Calculated properties

ordered AlP$_{0.25}$As$_{0.25}$Sb$_{0.5}$ [I$\bar{4}$, #82], Be$_{\mathrm{Al}}$ defect, 1/16 substitution | DFT-HSE06 | calculated largest eigenvalue gap in the neighborhood of the Fermi level: 1.620 eV | calculated E$_{LUMO}$ − E$_{HOMO}$: 0.000 eV